First-principles data

Compound	System	Method	Remark	Ga 2p3/2 CLS relative to the substrate component [eV]
clean GaN(101̄0) slab	surface Ga atom (bonded to H and 3 N; 0.1 Å below the adsorbate-free surface's top heavy atom) beside reacted B2H6 (rearranged), coverage 1.01 per nm²	HSE06 ΔSCF on r2SCAN+rVV10 geometries	its lab check passed, but had no case like this; other products may be lower	0.96
clean β-Ga₂O₃(010) surface	surface Ga atom (bonded to 3 O, and to Cl of the adsorbate; 0.1 Å below the adsorbate-free surface's top heavy atom; one of 2 alike) beside the adsorbed product of the step TiCl4 → TiCl3* + Cl*, coverage 0.73 per nm²	HSE06 ΔSCF on r2SCAN+rVV10 geometries	its lab check passed, but had no case like this; the surface is metastable, as it has a lower form; the product may have lower forms	0.64